Relaxed structures from a DFT study of the reaction AlMe3 → AlMe2* + Me* (dissociative adsorption) on bare Ag(111)

They can include metastable forms and reference structures, such as a clean host or a free molecule. Learned potentials proposed many of the starting structures, and made any amorphous part.

A slab (Ag64AlC3H9), relaxed in r2SCAN+rVV10 with the first 32 atoms held:
77
Lattice="11.5303 0 0 -5.7651 9.9855 0 0 0 25" pbc="T T F"
Ag 0 1.664 6
Ag 2.883 1.664 6
Ag 5.765 1.664 6
Ag 8.648 1.664 6
Ag -1.441 4.161 6
Ag 1.441 4.161 6
Ag 4.324 4.161 6
Ag 7.206 4.161 6
Ag -2.883 6.657 6
Ag 0 6.657 6
Ag 2.883 6.657 6
Ag 5.765 6.657 6
Ag -4.324 9.153 6
Ag -1.441 9.153 6
Ag 1.441 9.153 6
Ag 4.324 9.153 6
Ag 1.441 0.832 8.354
Ag 4.324 0.832 8.354
Ag 7.206 0.832 8.354
Ag 10.089 0.832 8.354
Ag 0 3.329 8.354
Ag 2.883 3.329 8.354
Ag 5.765 3.329 8.354
Ag 8.648 3.329 8.354
Ag -1.441 5.825 8.354
Ag 1.441 5.825 8.354
Ag 4.324 5.825 8.354
Ag 7.206 5.825 8.354
Ag -2.883 8.321 8.354
Ag 0 8.321 8.354
Ag 2.883 8.321 8.354
Ag 5.765 8.321 8.354
Ag 2.871 0.003 10.687
Ag 5.755 0.005 10.692
Ag 8.641 0.005 10.692
Ag 11.524 0.003 10.687
Ag 1.433 2.508 10.704
Ag 4.315 2.5 10.692
Ag 7.198 2.501 10.696
Ag 10.081 2.5 10.692
Ag -0.008 4.998 10.704
Ag 2.873 4.998 10.703
Ag 5.757 4.999 10.692
Ag 8.638 4.999 10.692
Ag -1.444 7.49 10.704
Ag 1.432 7.493 10.704
Ag 4.309 7.49 10.704
Ag 7.198 7.497 10.687
Ag -0.014 1.663 13.03
Ag 2.876 1.663 13.029
Ag 5.754 1.67 13.047
Ag 8.636 1.671 13.047
Ag -1.467 4.158 13.027
Ag 4.327 4.158 13.026
Ag 7.196 4.167 13.047
Ag -2.902 6.664 13.03
Ag 5.762 6.663 13.031
Ag -4.335 9.16 13.042
Ag -1.457 9.166 13.03
Ag 1.431 9.176 13.027
Ag 4.317 9.166 13.031
Ag 1.43 4.172 13.069
Ag -0.008 6.662 13.07
Ag 2.868 6.661 13.067
Al 1.438 5.842 15.485
H 0.549 3.34 15.741
H 2.32 3.336 15.738
H -1.172 6.336 15.742
H 4.05 6.322 15.741
H -0.282 7.866 15.741
H 3.169 7.858 15.736
C 1.436 3.922 16.004
C -0.221 6.807 16.006
C 3.102 6.8 16.003
H 1.438 3.996 17.105
H -0.156 6.769 17.106
H 3.037 6.766 17.103

A slab (Ag64AlC3H9), relaxed in r2SCAN+rVV10 with the first 32 atoms held:
77
Lattice="11.5303 0 0 -5.7651 9.9855 0 0 0 25" pbc="T T F"
Ag 0 1.664 6
Ag 2.883 1.664 6
Ag 5.765 1.664 6
Ag 8.648 1.664 6
Ag -1.441 4.161 6
Ag 1.441 4.161 6
Ag 4.324 4.161 6
Ag 7.206 4.161 6
Ag -2.883 6.657 6
Ag 0 6.657 6
Ag 2.883 6.657 6
Ag 5.765 6.657 6
Ag -4.324 9.153 6
Ag -1.441 9.153 6
Ag 1.441 9.153 6
Ag 4.324 9.153 6
Ag 1.441 0.832 8.354
Ag 4.324 0.832 8.354
Ag 7.206 0.832 8.354
Ag 10.089 0.832 8.354
Ag 0 3.329 8.354
Ag 2.883 3.329 8.354
Ag 5.765 3.329 8.354
Ag 8.648 3.329 8.354
Ag -1.441 5.825 8.354
Ag 1.441 5.825 8.354
Ag 4.324 5.825 8.354
Ag 7.206 5.825 8.354
Ag -2.883 8.321 8.354
Ag 0 8.321 8.354
Ag 2.883 8.321 8.354
Ag 5.765 8.321 8.354
Ag 2.871 0.004 10.688
Ag 5.755 0.005 10.693
Ag 8.641 0.006 10.692
Ag 11.525 0.004 10.687
Ag 1.433 2.509 10.705
Ag 4.315 2.5 10.692
Ag 7.198 2.501 10.696
Ag 10.081 2.5 10.693
Ag -0.009 4.999 10.704
Ag 2.873 4.998 10.703
Ag 5.757 4.999 10.693
Ag 8.638 4.999 10.692
Ag -1.444 7.491 10.704
Ag 1.433 7.494 10.704
Ag 4.309 7.49 10.704
Ag 7.198 7.498 10.687
Ag -0.014 1.662 13.03
Ag 2.876 1.665 13.03
Ag 5.755 1.671 13.047
Ag 8.637 1.671 13.047
Ag -1.466 4.16 13.028
Ag 4.326 4.158 13.027
Ag 7.196 4.167 13.047
Ag -2.9 6.664 13.03
Ag 5.765 6.663 13.029
Ag -4.333 9.16 13.042
Ag -1.456 9.167 13.031
Ag 1.432 9.176 13.026
Ag 4.318 9.166 13.029
Ag 1.429 4.174 13.068
Ag -0.008 6.663 13.067
Ag 2.867 6.66 13.069
Al 1.413 5.839 15.489
H 2.038 3.24 15.684
H -1.154 6.575 15.702
H 3.334 7.695 15.698
H 0.286 3.46 15.796
H 4.044 6.075 15.773
H -0.106 8.001 15.761
C 1.251 3.927 16.008
C 3.15 6.661 16.002
C -0.166 6.936 16.001
H 1.337 3.985 17.105
H 3.066 6.681 17.102
H -0.136 6.864 17.1

A slab (Ag64AlC3H9), relaxed in r2SCAN+rVV10 with the first 32 atoms held:
77
Lattice="11.5303 0 0 -5.7651 9.9855 0 0 0 25" pbc="T T F"
Ag 0 1.664 6
Ag 2.883 1.664 6
Ag 5.765 1.664 6
Ag 8.648 1.664 6
Ag -1.441 4.161 6
Ag 1.441 4.161 6
Ag 4.324 4.161 6
Ag 7.206 4.161 6
Ag -2.883 6.657 6
Ag 0 6.657 6
Ag 2.883 6.657 6
Ag 5.765 6.657 6
Ag -4.324 9.153 6
Ag -1.441 9.153 6
Ag 1.441 9.153 6
Ag 4.324 9.153 6
Ag 1.441 0.832 8.354
Ag 4.324 0.832 8.354
Ag 7.206 0.832 8.354
Ag 10.089 0.832 8.354
Ag 0 3.328 8.354
Ag 2.883 3.328 8.354
Ag 5.765 3.328 8.354
Ag 8.648 3.328 8.354
Ag -1.441 5.825 8.354
Ag 1.441 5.825 8.354
Ag 4.324 5.825 8.354
Ag 7.206 5.825 8.354
Ag -2.883 8.321 8.354
Ag 0 8.321 8.354
Ag 2.883 8.321 8.354
Ag 5.765 8.321 8.354
Ag 2.874 0.004 10.691
Ag 5.753 0.003 10.689
Ag 8.639 0.005 10.695
Ag 11.525 0.003 10.687
Ag 1.431 2.506 10.7
Ag 4.317 2.506 10.701
Ag 7.198 2.501 10.696
Ag 10.08 2.501 10.695
Ag -0.006 4.994 10.7
Ag 2.873 4.998 10.711
Ag 5.753 4.994 10.701
Ag 8.639 5.001 10.688
Ag -1.451 7.495 10.692
Ag 1.437 7.494 10.7
Ag 4.31 7.493 10.7
Ag 7.198 7.494 10.691
Ag -0.016 1.664 13.028
Ag 2.872 1.653 13.03
Ag 5.759 1.666 13.031
Ag 8.637 1.67 13.048
Ag -1.46 4.165 13.031
Ag 7.202 4.165 13.031
Ag -2.893 6.662 13.044
Ag -0.026 6.671 13.028
Ag 5.769 6.672 13.03
Ag -4.334 9.159 13.044
Ag -1.452 9.16 13.044
Ag 1.428 9.167 13.031
Ag 4.316 9.167 13.029
Ag 1.435 4.17 13.067
Ag 4.307 4.17 13.07
Ag 2.871 6.657 13.067
Al 2.848 5.011 15.481
H 1.132 2.981 15.736
H 4.59 3.006 15.742
H 0.238 4.51 15.731
H 5.461 4.547 15.748
H 1.935 7.502 15.739
H 3.705 7.53 15.73
C 1.189 4.041 15.998
C 4.516 4.064 16.008
C 2.83 6.932 15.999
H 1.252 4.081 17.098
H 4.447 4.098 17.108
H 2.838 6.857 17.099

A slab (Ag64AlC3H9), relaxed in r2SCAN+rVV10 with the first 32 atoms held:
77
Lattice="11.5303 0 0 -5.7651 9.9855 0 0 0 25" pbc="T T F"
Ag 0 1.664 6
Ag 2.883 1.664 6
Ag 5.765 1.664 6
Ag 8.648 1.664 6
Ag -1.441 4.161 6
Ag 1.441 4.161 6
Ag 4.324 4.161 6
Ag 7.206 4.161 6
Ag -2.883 6.657 6
Ag 0 6.657 6
Ag 2.883 6.657 6
Ag 5.765 6.657 6
Ag -4.324 9.153 6
Ag -1.441 9.153 6
Ag 1.441 9.153 6
Ag 4.324 9.153 6
Ag 1.441 0.832 8.354
Ag 4.324 0.832 8.354
Ag 7.206 0.832 8.354
Ag 10.089 0.832 8.354
Ag 0 3.328 8.354
Ag 2.883 3.328 8.354
Ag 5.765 3.328 8.354
Ag 8.648 3.328 8.354
Ag -1.441 5.825 8.354
Ag 1.441 5.825 8.354
Ag 4.324 5.825 8.354
Ag 7.206 5.825 8.354
Ag -2.883 8.321 8.354
Ag 0 8.321 8.354
Ag 2.883 8.321 8.354
Ag 5.765 8.321 8.354
Ag -0.006 0.022 10.72
Ag 2.878 0.014 10.721
Ag 5.763 0 10.699
Ag -1.433 2.494 10.712
Ag 1.436 2.502 10.688
Ag 4.303 2.496 10.718
Ag 7.197 2.501 10.693
Ag 0.009 4.994 10.731
Ag 2.861 4.988 10.721
Ag 5.758 4.998 10.692
Ag 8.638 4.997 10.69
Ag -1.443 7.492 10.702
Ag 1.437 7.494 10.669
Ag 4.311 7.49 10.696
Ag 7.197 7.493 10.688
Ag 2.867 9.981 10.707
Ag 5.756 1.664 13.043
Ag 8.635 1.667 13.033
Ag -1.482 4.181 13.029
Ag 4.341 4.183 13.04
Ag 7.196 4.163 13.05
Ag -2.888 6.661 13.04
Ag 5.752 6.662 13.046
Ag -4.33 9.125 13.036
Ag 4.324 9.164 13.043
Ag 0.004 1.684 13.093
Ag 2.866 1.67 13.086
Ag 1.436 4.135 13.112
Ag 0.005 6.676 13.067
Ag 2.869 6.656 13.065
Ag 1.414 9.148 13.071
Ag -1.449 9.16 13.071
C 1.364 2.534 15.014
Al 1.52 7.51 15.253
H 0.482 2.03 15.422
H 2.246 2.006 15.39
H 1.381 3.543 15.437
H -0.297 5.637 15.764
H 3.026 9.577 15.836
C 0.383 6.294 16.311
C 2.657 8.687 16.349
H 3.534 8.116 16.678
H 1.031 5.662 16.929
H -0.222 6.896 16.998
H 2.119 9.007 17.247
